Simulation summary

Task: estimate the rev-vdW-DF2 result for an adlayer of atomic Si on Mo(111) (1.2 nm² cell).
Answer: E$_{form}$ per adsorbate (mean, 0.8 nm⁻², reference states SiH$_4$(g), H$_2$(g)) -1.89 eV, E$_{form}$ per adsorbate (mean, 5.8 nm⁻², reference states SiH$_4$(g), H$_2$(g)) -2.05 eV, E$_{form}$ per adsorbate (mean, 6.7 nm⁻², reference states SiH$_4$(g), H$_2$(g)) -1.86 eV, E$_{form}$ per adsorbate (mean, 8.3 nm⁻², reference states SiH$_4$(g), H$_2$(g)) -1.59 eV, E$_{form}$ per adsorbate (mean, 11.6 nm⁻², reference states SiH$_4$(g), H$_2$(g)) -1.27 eV and E$_{form}$ per adsorbate (mean, 14.1 nm⁻², reference states SiH$_4$(g), H$_2$(g)) -1.11 eV

Q: What does r²SCAN+rVV10//rev-vdW-DF2 give for an adlayer of CoCp on Co(0001) (lateral cell area: 1.33 nm²) (remark: not checked against measurements; at best metastable in rev-vdW-DF2; its magnetic state may differ from rev-vdW-DF2's)?
A: The adlayer formation energy per adsorbate at 3.8/nm², with bulk Co, gaseous CH$_4$ and gaseous H$_2$ as reference states is 5.98 eV.

Task: estimate the rev-vdW-DF2 result for an adlayer of NiCp on Al/Ni-terminated NiAl(110) (lateral cell area: 1.64 nm²) (remark: not checked against measurements).
Answer: adlayer formation energy per adsorbate at 4.3/nm², with bulk Ni, gaseous CH$_4$ and gaseous H$_2$ as reference states 5.49 eV

Task: estimate the r²SCAN+rVV10//rev-vdW-DF2 result for an adlayer of atomic Si on Si-terminated MnP-type RhSi(011) (axes b < a < c) (lateral cell area: 1.58 nm²) (remark: not checked against measurements).
Answer: E$_{form}$ per adsorbate (mean, 0.6 nm⁻², reference states SiH$_4$(g), H$_2$(g)) -0.46 eV, E$_{form}$ per adsorbate (mean, 2.5 nm⁻², reference states SiH$_4$(g), H$_2$(g)) -0.40 eV, E$_{form}$ per adsorbate (mean, 7.6 nm⁻², reference states SiH$_4$(g), H$_2$(g)) -0.29 eV, E$_{form}$ per adsorbate (mean, 10.1 nm⁻², reference states SiH$_4$(g), H$_2$(g)) -0.29 eV, E$_{form}$ per adsorbate (mean, 12.6 nm⁻², reference states SiH$_4$(g), H$_2$(g)) -0.30 eV and E$_{form}$ per adsorbate (mean, 15.2 nm⁻², reference states SiH$_4$(g), H$_2$(g)) -0.25 eV

Q: What does RPBE//rev-vdW-DF2 give for the tungsten (110) surface with adsorbed CH$_3$C (lateral cell area: 1.14 nm²)?
A: The E$_{form}$ per adsorbate (mean, 10.5 nm⁻², reference states CH$_4$(g), H$_2$(g)) is 2.14 eV.

Q: What does RPBE//rev-vdW-DF2 give for the CH adlayer on the Si-terminated C54 TiSi$_2$(111) surface (lateral cell area: 1.36 nm²) (remark: not checked against measurements; the surface itself rearranges; at best metastable in rev-vdW-DF2)?
A: The E$_{form}$ per adsorbate (mean, 12.5 nm⁻², reference states CH$_4$(g), H$_2$(g)) is 2.11 eV.

Task: estimate the optB88-vdW//rev-vdW-DF2 result for adsorbed layer of H atoms on Al-terminated Al$_3$Ti(110) (lateral cell area: 1.4 nm²) (remark: not checked against measurements).
Answer: adlayer formation energy per adsorbate at 15.0/nm², with gas-phase H$_2$ as the reference state -0.11 eV, adlayer formation energy per adsorbate at 17.1/nm², with gas-phase H$_2$ as the reference state -0.11 eV and adlayer formation energy per adsorbate at 21.4/nm², with gas-phase H$_2$ as the reference state -0.09 eV

Task: estimate the RPBE//rev-vdW-DF2 result for surface-bound CH$_3$C on the mixed N/Ti-terminated (100) plane of TiN (lateral cell area: 1.07 nm²) (remark: not checked against measurements).
Answer: E$_{form}$ per adsorbate (mean, 0.9 nm⁻², reference states CH$_4$(g), H$_2$(g)) 3.68 eV, E$_{form}$ per adsorbate (mean, 1.9 nm⁻², reference states CH$_4$(g), H$_2$(g)) 3.69 eV, E$_{form}$ per adsorbate (mean, 3.7 nm⁻², reference states CH$_4$(g), H$_2$(g)) 3.73 eV, E$_{form}$ per adsorbate (mean, 4.7 nm⁻², reference states CH$_4$(g), H$_2$(g)) 3.77 eV, E$_{form}$ per adsorbate (mean, 5.6 nm⁻², reference states CH$_4$(g), H$_2$(g)) 3.79 eV and E$_{form}$ per adsorbate (mean, 6.5 nm⁻², reference states CH$_4$(g), H$_2$(g)) 3.87 eV

Task: estimate the rev-vdW-DF2 result for an adlayer of Me-amd on Sc/Si-terminated ScSi(010) (axes c < a < b) (1.6 nm² cell, Me-amd: N,N'-dimethylacetamidinate) (remark: not checked against measurements).
Answer: average formation energy ΔE$_{form}$ per adsorbed species at 0.6 adsorbates/nm², with gaseous CH$_4$, NH$_3$ and H$_2$ as references 2.00 eV, average formation energy ΔE$_{form}$ per adsorbed species at 1.3 adsorbates/nm², with gaseous CH$_4$, NH$_3$ and H$_2$ as references 1.96 eV, average formation energy ΔE$_{form}$ per adsorbed species at 1.9 adsorbates/nm², with gaseous CH$_4$, NH$_3$ and H$_2$ as references 1.92 eV, average formation energy ΔE$_{form}$ per adsorbed species at 2.5 adsorbates/nm², with gaseous CH$_4$, NH$_3$ and H$_2$ as references 1.94 eV, average formation energy ΔE$_{form}$ per adsorbed species at 3.1 adsorbates/nm², with gaseous CH$_4$, NH$_3$ and H$_2$ as references 1.95 eV and average formation energy ΔE$_{form}$ per adsorbed species at 3.8 adsorbates/nm², with gaseous CH$_4$, NH$_3$ and H$_2$ as references 2.27 eV

Q: What does RPBE//rev-vdW-DF2 give for OH-covered Al-terminated Al$_3$Ta(110) (lateral cell area: 1.4 nm²) (remark: not checked against measurements; the surface itself rearranges; at best metastable in rev-vdW-DF2)?
A: The E$_{form}$ per adsorbate (mean, 20.1 nm⁻², reference states H$_2$O(g), H$_2$(g)) is -0.59 eV.

Q: What does RPBE//rev-vdW-DF2 give for SiCl-covered Si-terminated NiSi$_2$(111) (lateral cell area: 1.15 nm²) (remark: not checked against measurements; lies above a mixture of thinner and denser layers in rev-vdW-DF2)?
A: The average formation energy ΔE$_{form}$ per adsorbed species at 1.7 adsorbates/nm², with gaseous SiH$_4$, HCl and H$_2$ as references is -0.72 eV, the average formation energy ΔE$_{form}$ per adsorbed species at 6.1 adsorbates/nm², with gaseous SiH$_4$, HCl and H$_2$ as references is -0.58 eV and the average formation energy ΔE$_{form}$ per adsorbed species at 9.5 adsorbates/nm², with gaseous SiH$_4$, HCl and H$_2$ as references is -0.25 eV.

Task: estimate the RPBE//rev-vdW-DF2 result for an adlayer of atomic N on Si-terminated ZrSi2(021) (axes c < a < b) (0.92 nm² cell) (remark: not checked against measurements; the surface itself rearranges; at best metastable in rev-vdW-DF2; lies above a mixture of thinner and denser layers in rev-vdW-DF2).
Answer: adlayer formation energy per adsorbate at 15.3/nm², with gas-phase N$_2$ as the reference state -0.49 eV

Task: estimate the optB88-vdW//rev-vdW-DF2 result for atomic Cl overlayer on the Hf-N co-terminated (100) face of HfN (lateral cell area: 1.03 nm²) (remark: not checked against measurements; the program warned about an electronic state).
Answer: adlayer formation energy per adsorbate at 8.8/nm², with gas-phase Cl$_2$ as the reference state -3.05 eV, adlayer formation energy per adsorbate at 9.7/nm², with gas-phase Cl$_2$ as the reference state -2.88 eV and adlayer formation energy per adsorbate at 10.7/nm², with gas-phase Cl$_2$ as the reference state -2.62 eV

Q: What does r²SCAN+rVV10//rev-vdW-DF2 give for atomic Al adlayer on Cu(111) (lateral cell area: 0.9 nm²) (remark: not checked against measurements)?
A: The integral formation energy per adsorbate at 1.1 nm⁻², Al(s) reference is 0.33 eV, the integral formation energy per adsorbate at 13.3 nm⁻², Al(s) reference is -0.40 eV, the integral formation energy per adsorbate at 15.5 nm⁻², Al(s) reference is -0.34 eV and the integral formation energy per adsorbate at 17.7 nm⁻², Al(s) reference is -0.28 eV.

Q: What does r²SCAN+rVV10//rev-vdW-DF2 give for an adlayer of NH on Si-terminated PtSi(011) (axes b < a < c) (1.58 nm² cell) (remark: not checked against measurements; the surface itself rearranges; lies above a mixture of thinner and denser layers in rev-vdW-DF2)?
A: The E$_{form}$ per adsorbate (mean, 5.1 nm⁻², reference states NH$_3$(g), H$_2$(g)) is 0.26 eV and the E$_{form}$ per adsorbate (mean, 10.8 nm⁻², reference states NH$_3$(g), H$_2$(g)) is 0.49 eV.

Q: What does r²SCAN+rVV10//rev-vdW-DF2 give for an overlayer of CHC on the Mo/N-terminated (001) surface of β-Mo$_2$N (lateral cell area: 1.08 nm²) (remark: not checked against measurements; the surface itself rearranges; the program warned about an electronic state)?
A: The E$_{form}$ per adsorbate (mean, 11.1 nm⁻², reference states CH$_4$(g), H$_2$(g)) is 3.63 eV and the E$_{form}$ per adsorbate (mean, 12.0 nm⁻², reference states CH$_4$(g), H$_2$(g)) is 3.73 eV.

Q: What does optB88-vdW//rev-vdW-DF2 give for the ruthenium (0001) surface with adsorbed SiH$_3$ (lateral cell area: 1.02 nm²) (remark: at best metastable in rev-vdW-DF2)?
A: The E$_{form}$ per adsorbate (mean, 2.0 nm⁻², reference states SiH$_4$(g), H$_2$(g)) is -2.35 eV, the E$_{form}$ per adsorbate (mean, 2.9 nm⁻², reference states SiH$_4$(g), H$_2$(g)) is -2.26 eV, the E$_{form}$ per adsorbate (mean, 3.9 nm⁻², reference states SiH$_4$(g), H$_2$(g)) is -2.22 eV and the E$_{form}$ per adsorbate (mean, 4.9 nm⁻², reference states SiH$_4$(g), H$_2$(g)) is -2.16 eV.

Q: What does RPBE//rev-vdW-DF2 give for the SiCl adlayer on the Ni/Si-terminated NiSi(010) surface (b < a < c) (lateral cell area: 1.16 nm²) (remark: not checked against measurements; the surface itself rearranges)?
A: The average formation energy ΔE$_{form}$ per adsorbed species at 10.4 adsorbates/nm², with gaseous SiH$_4$, HCl and H$_2$ as references is -0.59 eV.

Task: estimate the r²SCAN+rVV10//rev-vdW-DF2 result for an adlayer of CH3C on Si-terminated TaSi2(10-12) (1.53 nm² cell) (remark: not checked against measurements).
Answer: E$_{form}$ per adsorbate (mean, 0.7 nm⁻², reference states CH$_4$(g), H$_2$(g)) 1.49 eV, E$_{form}$ per adsorbate (mean, 2.6 nm⁻², reference states CH$_4$(g), H$_2$(g)) 1.54 eV, E$_{form}$ per adsorbate (mean, 3.9 nm⁻², reference states CH$_4$(g), H$_2$(g)) 1.66 eV, E$_{form}$ per adsorbate (mean, 4.6 nm⁻², reference states CH$_4$(g), H$_2$(g)) 1.79 eV, E$_{form}$ per adsorbate (mean, 6.5 nm⁻², reference states CH$_4$(g), H$_2$(g)) 2.01 eV and E$_{form}$ per adsorbate (mean, 9.2 nm⁻², reference states CH$_4$(g), H$_2$(g)) 2.32 eV

Q: What does rev-vdW-DF2 give for an adlayer of SiH on Ir(211) (1.09 nm² cell) (remark: at best metastable in rev-vdW-DF2)?
A: The E$_{form}$ per adsorbate (mean, 14.6 nm⁻², reference states SiH$_4$(g), H$_2$(g)) is -1.34 eV.

Task: estimate the r²SCAN+rVV10//rev-vdW-DF2 result for surface-bound CN on the mixed Co/Si-terminated (100) plane of CoSi (lateral cell area: 1.17 nm²) (remark: not checked against measurements; at best metastable in rev-vdW-DF2; a forced packing, past saturation; the slab's lower magnetic state isn't used).
Answer: average formation energy ΔE$_{form}$ per adsorbed species at 13.7 adsorbates/nm², with gaseous CH$_4$, NH$_3$ and H$_2$ as references 3.78 eV

Task: estimate the r²SCAN+rVV10//rev-vdW-DF2 result for CH$_3$C adlayer on the Al-terminated θ-CuAl$_2$(001) surface (lateral cell area: 1.46 nm²) (remark: not checked against measurements).
Answer: E$_{form}$ per adsorbate (mean, 0.7 nm⁻², reference states CH$_4$(g), H$_2$(g)) 1.70 eV and E$_{form}$ per adsorbate (mean, 2.7 nm⁻², reference states CH$_4$(g), H$_2$(g)) 1.62 eV

Task: estimate the rev-vdW-DF2 result for atomic H adlayer on Pt(111) (lateral cell area: 1.29 nm²).
Answer: adlayer formation energy per adsorbate at 14.8/nm², with gas-phase H$_2$ as the reference state -0.36 eV, adlayer formation energy per adsorbate at 17.1/nm², with gas-phase H$_2$ as the reference state -0.30 eV, adlayer formation energy per adsorbate at 21.8/nm², with gas-phase H$_2$ as the reference state -0.23 eV and adlayer formation energy per adsorbate at 23.3/nm², with gas-phase H$_2$ as the reference state -0.18 eV

Task: estimate the rev-vdW-DF2 result for SiH adlayer on the Ni-terminated δ-Ni$_2$Si(100) surface (lattice parameters b < a < c) (lateral cell area: 1.05 nm²) (remark: not checked against measurements; lies above a mixture of thinner and denser layers in rev-vdW-DF2).
Answer: E$_{form}$ per adsorbate (mean, 3.8 nm⁻², reference states SiH$_4$(g), H$_2$(g)) -0.96 eV and E$_{form}$ per adsorbate (mean, 5.7 nm⁻², reference states SiH$_4$(g), H$_2$(g)) -0.95 eV

Q: What does rev-vdW-DF2 give for atomic Cl adlayer on Rh(111) (lateral cell area: 1.01 nm²)?
A: The adlayer formation energy per adsorbate at 1.0/nm², with gas-phase Cl$_2$ as the reference state is -2.19 eV, the adlayer formation energy per adsorbate at 3.0/nm², with gas-phase Cl$_2$ as the reference state is -2.18 eV, the adlayer formation energy per adsorbate at 4.0/nm², with gas-phase Cl$_2$ as the reference state is -2.17 eV, the adlayer formation energy per adsorbate at 6.0/nm², with gas-phase Cl$_2$ as the reference state is -2.05 eV, the adlayer formation energy per adsorbate at 7.0/nm², with gas-phase Cl$_2$ as the reference state is -1.99 eV and the adlayer formation energy per adsorbate at 7.9/nm², with gas-phase Cl$_2$ as the reference state is -1.89 eV.

Q: What does r²SCAN+rVV10//rev-vdW-DF2 give for SiH$_3$-covered Si-terminated Mo$_3$Si(110) (lateral cell area: 1.35 nm²) (remark: not checked against measurements; lies above a mixture of thinner and denser layers in rev-vdW-DF2)?
A: The E$_{form}$ per adsorbate (mean, 7.4 nm⁻², reference states SiH$_4$(g), H$_2$(g)) is -0.48 eV.

Q: What does RPBE//rev-vdW-DF2 give for the OH adsorbate layer on the Si termination of hexagonal MoSi$_2$(10-11) (lateral cell area: 1.07 nm²) (remark: not checked against measurements; the surface itself rearranges; at best metastable in rev-vdW-DF2)?
A: The E$_{form}$ per adsorbate (mean, 16.9 nm⁻², reference states H$_2$O(g), H$_2$(g)) is -0.43 eV.

Task: estimate the r²SCAN+rVV10//rev-vdW-DF2 result for an adlayer of iPr-amd on Al/Co-terminated CoAl(110) (1.6 nm² cell, iPr-amd: N,N'-diisopropylacetamidinate) (remark: not checked against measurements; a forced packing, past saturation; the slab's lower magnetic state isn't used).
Answer: average formation energy ΔE$_{form}$ per adsorbed species at 2.5 adsorbates/nm², with gaseous CH$_4$, NH$_3$ and H$_2$ as references 7.17 eV

Task: estimate the RPBE//rev-vdW-DF2 result for an adlayer of TiCp on Al-terminated γ-TiAl(110) (lateral cell area: 1.37 nm²) (remark: not checked against measurements; the program warned about an electronic state).
Answer: adlayer formation energy per adsorbate at 1.5/nm², with bulk Ti, gaseous CH$_4$ and gaseous H$_2$ as reference states 4.90 eV

Q: What does rev-vdW-DF2 give for Cp-covered Al/Sc-terminated Al$_3$Sc(111) (lateral cell area: 2.03 nm²) (remark: not checked against measurements; the surface itself rearranges)?
A: The E$_{form}$ per adsorbate (mean, 3.0 nm⁻², reference states CH$_4$(g), H$_2$(g)) is 4.61 eV and the E$_{form}$ per adsorbate (mean, 3.4 nm⁻², reference states CH$_4$(g), H$_2$(g)) is 4.66 eV.

Task: estimate the RPBE//rev-vdW-DF2 result for an adlayer of WCp on Si-terminated tetragonal WSi2(112) (1.66 nm² cell) (remark: not checked against measurements; the surface itself rearranges; at best metastable in rev-vdW-DF2; a forced packing, past saturation).
Answer: adlayer formation energy per adsorbate at 5.4/nm², with bulk W, gaseous CH$_4$ and gaseous H$_2$ as reference states 8.61 eV

Q: What does optB88-vdW//rev-vdW-DF2 give for an adlayer of Cp on Si-terminated NbSi2(10-12) (1.53 nm² cell) (remark: not checked against measurements; the surface itself rearranges)?
A: The E$_{form}$ per adsorbate (mean, 5.2 nm⁻², reference states CH$_4$(g), H$_2$(g)) is 5.79 eV and the E$_{form}$ per adsorbate (mean, 5.9 nm⁻², reference states CH$_4$(g), H$_2$(g)) is 6.02 eV.